Simulation summary

SrCaAsI in Pmm2, +1% biaxial strain in the (001) plane | optB88-vdW | electron effective mass m* 0.27 m0
InLiLu₄S₈ in F4̄3m | LAK | electron effective mass m* 0.32 m0